DFT results

Compound  Case  Method  Remark  Ti 2p3/2 chemical shift referenced to the substrate's own Ti 2p3/2 line [eV]  Ti 2p3/2 initial-state shift vs. the substrate line [eV]  Screening component of the substrate-referenced titanium 2p3/2 binding-energy shift [eV]
bare, unpassivated (100) TiN  surface Ti atom (bonded to 5 N and H, and to Si of the adsorbate; 0.1 Å below the adsorbate-free surface's top heavy atom) beside the adsorbed product of the step Si2H6 → SiH3* + SiH3*, surface concentration Γ = 0.86 nm⁻²  r²SCAN ΔSCF on r²SCAN+rVV10 geometries  its lab check passed, but had no case like this; the product may have lower forms  0.10  0.19  -0.09